Calculations on WPt2Co in Cmmm with DFT (r2SCAN) yield an a-axis lattice constant of 3.849 Å, a b of 3.853 Å, a cell parameter along the c axis of 7.779 Å, a density ρ of 18.22 g cm⁻³, a mean nearest-neighbor separation of 2.709 Å and an average distance from Co to its 12 nearest neighbors of 2.711 Å.
Calculations on CdCu2O3 in Pmmn with DFT (PBEsol) yield a formation energy of -0.72 eV atom⁻¹.